Crystal, Case, Functional, Remark, Result
an extra Sn atom in amorphous Ta36Si14N50, "relaxed from the largest voids, mean over sites", PBEsol on r2SCAN geometries, "the same calculation in r2SCAN missed its lab check; a learned potential made the glass; other atoms move most in some hops; the glass settled further at some sites; an estimate, as the glass settled further at some sites; single hops understate the barrier to diffusion", "E_sol at the saddle point of the easiest hop, referenced to bulk Sn 3.68 eV"
single interstitial Ga atom in a-TaC, "relaxed from the largest voids, mean over sites", RPBE on r2SCAN geometries, "the same calculation in r2SCAN missed its lab check; a learned potential made the glass; the glass settled further at some sites; an estimate, as the glass settled further at some sites; a lower path may be missing; other atoms move most in some hops; single hops understate the barrier to diffusion", "E_sol at the saddle point of the easiest hop, referenced to bulk Ga 2.31 eV"
single interstitial Sn atom in a-W2C, "relaxed from the largest voids, mean over sites", PBEsol on r2SCAN geometries, "the same calculation in r2SCAN missed its lab check; a learned potential made the glass; an estimate, as the glass settled further at some sites; single hops understate the barrier to diffusion", "E_sol at the saddle point of the easiest hop, referenced to bulk Sn 5.55 eV"
single interstitial Hf atom in a-W36Si14N50, "relaxed from the largest voids, mean over sites", PBEsol on r2SCAN geometries, "the same calculation in r2SCAN missed its lab check; a learned potential made the glass; an estimate, as the glass settled further at some sites; single hops understate the barrier to diffusion", "E_sol at the saddle point of the easiest hop, referenced to bulk Hf -0.13 eV"
single interstitial Be atom in a-MoN, "relaxed from the largest voids, mean over sites", r²SCAN, "this method missed its lab check; a learned potential made the glass; an estimate, as the glass settled further at some sites; single hops understate the barrier to diffusion", "E_sol at the saddle point of the easiest hop, referenced to bulk Be 0.11 eV"
single interstitial Ta atom in a-TiN, "relaxed from the largest voids, mean over sites", PBEsol on r2SCAN geometries, "the same calculation in r2SCAN missed its lab check; a learned potential made the glass; a lower path may be missing; an estimate, as the glass settled further at some sites; single hops understate the barrier to diffusion", "E_sol at the saddle point of the easiest hop, referenced to bulk Ta 1.62 eV"
an extra Cu atom in amorphous TaC, "relaxed from the largest voids, mean over sites", PBEsol on r2SCAN geometries, "the same calculation in r2SCAN missed its lab check; a learned potential made the glass; other atoms move most in some hops; an estimate, as the glass settled further at some sites; the glass settled further at some sites; single hops understate the barrier to diffusion", "E_sol at the saddle point of the easiest hop, referenced to bulk Cu 0.94 eV"
single interstitial Si atom in a-Ni50Ta50, "relaxed from the largest voids, mean over sites", PBEsol on r2SCAN geometries, not checked against measurements; a learned potential made the glass; other atoms move most in some hops, "E_sol at the saddle point of the easiest hop, referenced to bulk Si 0.30 eV"
single interstitial Cu atom in a-Ta2N, "relaxed from the largest voids, mean over sites", PBEsol on r2SCAN geometries, "the same calculation in r2SCAN missed its lab check; a learned potential made the glass; an estimate, as the glass settled further at some sites; single hops understate the barrier to diffusion", "E_sol at the saddle point of the easiest hop, referenced to bulk Cu 1.84 eV"
an extra Mg atom in amorphous Ti42C17N41, "relaxed from the largest voids, mean over sites", PBEsol on r2SCAN geometries, the same calculation in r2SCAN missed its lab check; a learned potential made the glass; single hops understate the barrier to diffusion, "E_sol at the saddle point of the easiest hop, referenced to bulk Mg -0.12 eV"
single interstitial Pd atom in a-W4N, "relaxed from the largest voids, mean over sites", PBEsol on r2SCAN geometries, "the same calculation in r2SCAN missed its lab check; a learned potential made the glass; some hops end in hardly any well; an estimate, as the glass settled further at some sites; single hops understate the barrier to diffusion", "E_sol at the saddle point of the easiest hop, referenced to bulk Pd 2.63 eV"
an extra Pd atom in amorphous W36Si14N50, "relaxed from the largest voids, mean over sites", PBEsol on r2SCAN geometries, "the same calculation in r2SCAN missed its lab check; a learned potential made the glass; an estimate, as the glass settled further at some sites; single hops understate the barrier to diffusion", "E_sol at the saddle point of the easiest hop, referenced to bulk Pd 1.31 eV"